DFT results

wurtzite Al0.75Sc0.25N with As on 2.08% of the anion sites, stress-free, one quasi-random Al36Sc12N47As cell, single domain
functional: hybrid DFT (HSE06)
remark: not checked against measurements
e33: 2.17 C/m2
e31: -0.66 C/m2
e15: -0.25 C/m2
e31,eff of a substrate-clamped thin film: -1.74 C/m2

single Fe atom adsorbed on monolayer MoS2, unreacted on the surface
functional: rev-vdW-DF2
remark: the same calculation in r2SCAN+rVV10 missed its lab check
binding energy relative to the free atom (positive = bound): 2.28 eV

Mo_1 on Nb(100)
functional: RPBE
remark: the same calculation in r2SCAN+rVV10 missed its lab check on metal adatoms
E_ads (vs. isolated atom, negative = bound): -5.597 eV

silicon vacancy on the silicon-terminated (101) face of NiSi in the MnP structure, top atoms rearranged into the most stable geometry found in the bulk-terminated surface cell
functional: DFT (r2SCAN)
remark: not checked against measurements; this form of the face wouldn't be stable in equilibrium
300 °C effective formation energy referred to the bulk crystal at stoichiometry: 0.64 eV

S replacing Al at the coincidence heterointerface of Al3Sc(111) and the N-terminated (0001) face of WC-prototype TaN, solute coverage 1 atom per 0.87 nm², 1:4 coincidence cell, 0° rotation, TaN strained -1.6% and -1.6%
functional: DFT (r2SCAN)
remark: not checked against measurements; an idealized interface, with no sites tried inside the TaN; the fracture surfaces are metastable; the conductor would break within itself first
EFS^seg, bulk Al3Sc substitutional site to Al3Sc fracture surface (negative if bound): -1.93 eV

BF3/Cl/Si0.5Ge0.5(100)-(2×1) with 1 ML Cl, i.e. one Cl per surface dimer atom, adsorbed without dissociation, 0.82/nm²
functional: rev-vdW-DF2//r²SCAN+rVV10
remark: not checked against measurements; one random arrangement of the alloy
adsorption energy E_ads (negative = exothermic): -0.15 eV

gaseous [V(OMe)4]2
functional: r²SCAN-D4//PBE0-D3(BJ)
remark: a ground state's spin is unsure
spin-state splitting EBS-singlet − E_triplet: 0.5 kJ/mol

gas-phase dissociation InCl2(dmae) → InCl(dmae) + Cl, dmae: 2-dimethylaminoethoxo
functional: B2GP-PLYP-D3(BJ)//ωB97X-D3(BJ)
remark: not checked against measurements
bond strength (BDE, 0 K): 4.03 eV

OH-terminated amorphous Al2O3 (7.2 OH nm⁻²), reaction AlMe3 → AlMe2* + Me* (AlMe3 = trimethylaluminium) at a full inhibitor layer of aniline (bound by aniline + OH* → C6H6N* + H2O; 4.5 per nm²), less one molecule per cell,, lateral cell area 1.11 nm², under 10 Pa of gas
functional: transition-state theory on r²SCAN+rVV10
remark: not checked against measurements; one patch of a glass that a learned potential made; the slab has a lower form; with estimated vibrations
log10(A / s⁻¹) for the reaction from the adsorbed state at 250 °C: 8.5
log10 of the rate constant from the adsorbed state in s⁻¹ at 250 °C: 3.7

splitting of SiClCH3* into co-products CH3* and SiCl* on the (110) face of molybdenum
functional: harmonic transition-state theory on rev-vdW-DF2
remark: this method missed its lab check on barriers
decadic logarithm of the forward rate coefficient in s⁻¹ at 200 °C: 9.5
decadic logarithm of the forward rate coefficient in s⁻¹ at 300 °C: 10.0
decadic logarithm of the forward rate coefficient in s⁻¹ at 400 °C: 10.4
base-10 logarithm of the per-site reverse rate constant in s⁻¹ at 300 °C and unit coverages: 2.6

GaF3(01-12) surface at its five-coordinated site, reaction Ga(OCH3)2* + F* + CH3OH(g) → Ga(OCH3)3* + HF(g) at a top Ga atom (originally bonded to 5 F), surface area of 2.01 nm² per cell
functional: RPBE//r²SCAN+rVV10
remark: not checked against measurements; a state may be metastable
reaction energy for uptake of the ligand: 1.07 eV

pristine (001) facet of C54-type TiSi2, Ta atom (in C8H24N4Ta; bonded to 4 N, and to 2 Si of the surface) of reacted Ta(NMe2)5 (split into C8H24N4Ta (on Si and Ti) and C2H6N (on Ti)), adsorbed at a surface density of 0.64 × 10¹⁴ per cm²
functional: PBEsol ΔSCF on r²SCAN+rVV10 geometries
remark: its lab check passed, but had no case like this; the thin slab distorts; the surface is metastable, as it has a lower form; its calibration, in a metal, may not carry over; other products may be lower; less sure for a transition metal in a compound
Ta 4f7/2 core-level binding energy (CLBE, Fermi-level reference, aligned to one measured peak): 23.36 eV